DFT results

Formula; System; Theory; Isotropic ¹⁷O hyperfine coupling a [MHz]; Axial ¹⁷O hyperfine coupling b (A∥ = a + 2b) [MHz]; Quadrupole coupling eQVzz/h of ¹⁷O [MHz]; Net spin on the atom (in its Voronoi cell) [electrons]
m-HfO2; nitrogen–silicon defect pair (N_i–Si_Hf), charge +2, spin 1/2, about C1 symmetry, nucleus: O with 1 Si at 1.64 Å and 2 Hf at 2.08 to 2.15 Å, 2.68 Å from the atom with the most spin; DD-PBE0 on HSE06 geometries; -3.76; -2.46; -3.29; 0.013